First-principles data

Ba$_{3}$CeTh$_{2}$P$_{6}$ (C2/m, No. 12) by r2SCAN+rVV10 -> distance to the next valence band 0.00 eV
MgCuGe (P4/nmm, No. 129) by r2SCAN meta-GGA -> permittivity at 633 nm (ε1) -2.7, permittivity at 633 nm (ε2) 6.6